Within PBEsol, the point defect V_Hf^{0} (next to 6 N) in Hf3AlCN (space group P-3m1) (48-site supercell) is found to have a DOS within ~0.4 eV of E_F of 0.316 states/eV per atom.
The point defect Si_C in ordered Sc2CS0.5Se0.5 (space group P-6m2) (1 out of 8) was studied in BLYP, where its DOS within ~0.4 eV of E_F equals 0.140 states/eV per atom.
Rb2AgBr3Cl (space group Amm2) was studied in HSE06, where its DOS within ~0.4 eV of E_F equals 0.325 states/eV per atom.
Within LDA, the point defect Ga_Ni in PdNiGe (space group P4/nmm) (Ga doping level: 25%) is found to have a DOS within ~0.4 eV of E_F of 0.541 states/eV per atom.